SrAg2GaSi in I4mm by DFT (PBEsol) => lowest Γ-point phonon frequency excluding acoustic modes (imaginary reported as negative) 65.41 cm⁻¹, phonon-induced electrical resistivity parallel to the basal plane at room temperature 19.30 μΩ·cm, c-axis electron-phonon resistivity at room temperature 9.557 μΩ·cm, total EPC strength λ 0.369, electron MFP at room temperature 10.00 nm
famatinite Cu3SbS4 in I-42m, +2% uniaxial strain along [100] by DFT (r2SCAN) => lowest Γ-point phonon frequency excluding acoustic modes (imaginary reported as negative) 71.49 cm⁻¹
Cd3Mg3S2Se4 in P-3m1 by DFT (PBEsol) => lowest Γ-point phonon frequency excluding acoustic modes (imaginary reported as negative) 44.22 cm⁻¹
IrAsTe in No. 29 by DFT (PBEsol) => lowest Γ-point phonon frequency excluding acoustic modes (imaginary reported as negative) 102.0 cm⁻¹
RbLi2As in No. 225 by vdW-DF3-opt1 => lowest Γ-point phonon frequency excluding acoustic modes (imaginary reported as negative) 97.66 cm⁻¹
chromium diarsenide in No. 187 by MACE-MPA-0 (machine-learned potential) (remark: doubtful: it relaxed to a cell whose proportions differ from the given one's by over 8%) => lowest Γ-point phonon frequency excluding acoustic modes (imaginary reported as negative) 106.9 cm⁻¹
Be2SbN3 in No. 36, pressure: 10 GPa by DFT (r2SCAN) => lowest Γ-point phonon frequency excluding acoustic modes (imaginary reported as negative) 145.7 cm⁻¹, average electronic part of the relative permittivity 5.675, long-wavelength index of refraction (isotropic average) 2.382
tungsten diarsenide in No. 12, -0.5% biaxial strain parallel to (001) by DFT (r2SCAN) => lowest Γ-point phonon frequency excluding acoustic modes (imaginary reported as negative) 122.2 cm⁻¹
CdMoN2 in P63mc, on the lattice of ZnMoN2 by DFT (r2SCAN) => lowest Γ-point phonon frequency excluding acoustic modes (imaginary reported as negative) -64.21 cm⁻¹
AgCuIn2Se4 in No. 82 by PET-OMAD-S (machine-learned potential) => lowest Γ-point phonon frequency excluding acoustic modes (imaginary reported as negative) 33.69 cm⁻¹
cesium hexafluoroaurate in No. 148 by DFT (r2SCAN) => lowest Γ-point phonon frequency excluding acoustic modes (imaginary reported as negative) 64.55 cm⁻¹, average electronic part of the relative permittivity 2.434, long-wavelength index of refraction (isotropic average) 1.560, linear birefringence (e-ray index minus o-ray index) 0.015
molybdenum diselenide in No. 136 by hybrid DFT (HSE06) => lowest Γ-point phonon frequency excluding acoustic modes (imaginary reported as negative) -47.49 cm⁻¹
CeScSi in No. 139, -2% biaxial strain parallel to (001) by SevenNet-0 (machine-learned potential) => lowest Γ-point phonon frequency excluding acoustic modes (imaginary reported as negative) 63.17 cm⁻¹
Hf2InN in No. 194 by PET-MAD-S 1.6 (machine-learned potential) => lowest Γ-point phonon frequency excluding acoustic modes (imaginary reported as negative) 45.99 cm⁻¹
AgCuZnSiSe4 in I-4, +1% biaxial strain in the (100) plane by DFT (PBEsol) => lowest Γ-point phonon frequency excluding acoustic modes (imaginary reported as negative) 45.37 cm⁻¹
L12-ordered CoPt3 by vdW-DF => lowest Γ-point phonon frequency excluding acoustic modes (imaginary reported as negative) 88.79 cm⁻¹